Formula; Space group; Method; V/N [Å^3/atom]
trigonal Sb2AlP2As; #164; PET-OMAD-S (machine-learned potential); 20.4
tetragonal TiV2Mn3; #123; SevenNet-0 (machine-learned potential); 12.2